Simulation summary

crystal & space group & case & theory & result & experiment \\
\hline
Cs2MnI4 & P21/m & - & r2SCAN+rVV10 & D$_{calc}$ 4.27 g cm⁻³; energy relative to competing phases 3 meV atom⁻¹; atomisation energy per atom 2.95 eV per atom & - \\
SrZrF$_{6}$ & Fm$\bar{3}$m & - & r2SCAN & D$_{calc}$ 2.79 g cm⁻³; energy relative to competing phases 58 meV atom⁻¹; atomisation energy per atom 5.70 eV per atom & - \\
Na$_{2}$Rh$_{3}$PdB$_{4}$ & C2 & - & r2SCAN & D$_{calc}$ 5.95 g cm⁻³; energy relative to competing phases 28 meV atom⁻¹; atomisation energy per atom 5.03 eV per atom; density of states at the Fermi energy 0.19 per eV per atom & - \\
CuAu-type InGaAs$_{2}$ & - & - & r2SCAN+rVV10 & D$_{calc}$ 5.50 g cm⁻³; energy relative to competing phases 23 meV atom⁻¹; atomisation energy per atom 3.33 eV per atom & - \\
NaFeCl$_{4}$ & Cmc2$_{1}$ & - & r2SCAN+U+rVV10 & D$_{calc}$ 2.59 g cm⁻³ & - \\
La2Rh2Cd & P4/mbm & - & r2SCAN & D$_{calc}$ 8.50 g cm⁻³; atomisation energy per atom 4.63 eV per atom; density of states at the Fermi energy 0.659 per eV per atom & - \\
KAuSb & Cmcm & - & r2SCAN & D$_{calc}$ 6.07 g cm⁻³; energy relative to competing phases -17 meV atom⁻¹; atomisation energy per atom 2.77 eV per atom & - \\
Ba2TiReO6 & Cmcm & - & r2SCAN+U & D$_{calc}$ 7.75 g cm⁻³; energy relative to competing phases 2 meV atom⁻¹ & - \\
Rb$_{2}$PbCl$_{6}$ & Fm$\bar{3}$m & - & r2SCAN & D$_{calc}$ 3.60 g cm⁻³; energy relative to competing phases -46 meV atom⁻¹; atomisation energy per atom 2.91 eV per atom & - \\
FeRuSi & Pnma & - & PBEsol & D$_{calc}$ 8.73 g cm⁻³; density of states at the Fermi energy 0.73 per eV per atom & - \\
IrSBr5 & P-1 & - & LDA & D$_{calc}$ 5.75 g cm⁻³ & - \\
RaIn2Po4 & Fddd & - & r2SCAN & D$_{calc}$ 7.02 g cm⁻³; energy relative to competing phases 8 meV atom⁻¹; atomisation energy per atom 2.90 eV per atom & - \\
Fe$_{2}$VF$_{6}$ & P4$_{2}$/mnm & - & r2SCAN & D$_{calc}$ 4.22 g cm⁻³; energy relative to competing phases 50 meV atom⁻¹; atomisation energy per atom 4.74 eV per atom & - \\
Mo$_{4}$CrB$_{14}$ & R$\bar{3}$m & spin polarisation off & PBE & D$_{calc}$ 6.15 g cm⁻³; atomisation energy per atom 6.45 eV per atom; density of states at the Fermi energy 0.34 per eV per atom & - \\
GdNiP & I4$_{1}$md & - & r2SCAN & D$_{calc}$ 7.95 g cm⁻³; energy relative to competing phases 11 meV atom⁻¹; atomisation energy per atom 5.30 eV per atom; density of states at the Fermi energy 0.44 per eV per atom & - \\
MgMnRh$_{2}$ & P4/mmm & - & r2SCAN & D$_{calc}$ 8.29 g cm⁻³; energy relative to competing phases -9 meV atom⁻¹; atomisation energy per atom 4.42 eV per atom; density of states at the Fermi energy 0.59 per eV per atom & - \\
LiTlCuFeSe3 & Pma2 & - & r2SCAN & D$_{calc}$ 5.84 g cm⁻³; atomisation energy per atom 3.42 eV per atom & - \\
Ti$_{5}$Te$_{4}$ & I4/m & - & r2SCAN & D$_{calc}$ 6.38 g cm⁻³; density of states at the Fermi energy 0.66 per eV per atom & - \\
BaF2 & P63/mmc & - & r2SCAN+rVV10 & D$_{calc}$ 5.91 g cm⁻³; energy relative to competing phases 70 meV atom⁻¹; atomisation energy per atom 5.49 eV per atom & BaF2 (Fm-3m): cohesive energy = 367.4 kcal/mol, or 5.311 eV per atom; BaF2 (cubic, Fm-3m): density = 4.83 g/cm³ (298 K) \\
KHgBO$_{3}$ & P2$_{1}$/m & - & r2SCAN & D$_{calc}$ 5.36 g cm⁻³; energy relative to competing phases 73 meV atom⁻¹; atomisation energy per atom 4.36 eV per atom & - \\
rhombohedral Ni$_{3}$Se$_{2}$ & - & - & PBE & D$_{calc}$ 7.25 g cm⁻³; energy relative to competing phases -30 meV atom⁻¹; atomisation energy per atom 4.17 eV per atom; density of states at the Fermi energy 0.45 per eV per atom & density = 7.287 g/cm³ (rhombohedral, X-ray density) \\
Pd$_{2}$Ga & Pnma & - & r2SCAN & D$_{calc}$ 10.71 g cm⁻³; energy relative to competing phases -35 meV atom⁻¹; atomisation energy per atom 4.32 eV per atom; density of states at the Fermi energy 0.40 per eV per atom & - \\
Y$_{3}$Mg$_{3}$Al$_{2}$Si & P$\bar{6}$ & - & r2SCAN & D$_{calc}$ 3.40 g cm⁻³; energy relative to competing phases 28 meV atom⁻¹; atomisation energy per atom 3.70 eV per atom; density of states at the Fermi energy 0.56 per eV per atom & - \\
Hf$_{4}$Os$_{7}$Ge$_{6}$ & Im$\bar{3}$m & - & PBE & D$_{calc}$ 15.02 g cm⁻³; energy relative to competing phases 10 meV atom⁻¹; atomisation energy per atom 6.70 eV per atom; density of states at the Fermi energy 0.08 per eV per atom & - \\
La$_{2}$InSe$_{4}$Br & C2/m & - & r2SCAN+rVV10 & D$_{calc}$ 6.13 g cm⁻³; energy relative to competing phases 47 meV atom⁻¹; atomisation energy per atom 4.70 eV per atom & - \\
MnMo$_{2}$O$_{6}$ & P4$_{2}$/mnm & - & r2SCAN+U & D$_{calc}$ 5.54 g cm⁻³; energy relative to competing phases 31 meV atom⁻¹; density of states at the Fermi energy 0.05 per eV per atom & - \\
MnFeSi & Pnma & spin polarisation off & r2SCAN & D$_{calc}$ 7.05 g cm⁻³; atomisation energy per atom 4.06 eV per atom; density of states at the Fermi energy 1.51 per eV per atom & - \\
Ba$_{3}$BiAs & Pnma & - & r2SCAN & D$_{calc}$ 5.07 g cm⁻³; energy relative to competing phases 1 meV atom⁻¹; atomisation energy per atom 3.51 eV per atom & - \\
Sr$_{2}$Zn$_{2}$O(BO$_{3}$)$_{2}$ & P$\bar{6}$ & - & r2SCAN & D$_{calc}$ 4.17 g cm⁻³; energy relative to competing phases 66 meV atom⁻¹; atomisation energy per atom 5.52 eV per atom & - \\
YNi$_{4}$B & P6/mmm & - & r2SCAN & D$_{calc}$ 7.62 g cm⁻³; energy relative to competing phases -31 meV atom⁻¹; atomisation energy per atom 5.28 eV per atom; density of states at the Fermi energy 0.38 per eV per atom & - \\
CsAgCuF$_{5}$ & C2/c & - & r2SCAN & D$_{calc}$ 5.04 g cm⁻³; energy relative to competing phases 22 meV atom⁻¹; atomisation energy per atom 3.46 eV per atom; density of states at the Fermi energy 0.13 per eV per atom & - \\
LiTiO$_{2}$ & I4$_{1}$/amd & - & r2SCAN & D$_{calc}$ 4.18 g cm⁻³; energy relative to competing phases -16 meV atom⁻¹; atomisation energy per atom 5.86 eV per atom; density of states at the Fermi energy 0.26 per eV per atom & LiTiO2 (Fm-3m): density = 3.8 g/cm³ (powder, cubic, disordered Li and Ti) \\